Computed values

Compound	Case	Functional	Bader charge of Ge (ground state) [e]	Change in the Bader charge of Ge (from the perfect crystal) [e]
Ge	F in an interstitial position, at the measured lattice, charge +1, atom: Ge with 1 F at 1.90 Å and 3 Ge at 2.42 to 2.43 Å, 1.9 Å from the defect	r2SCAN meta-GGA	0.41	0.41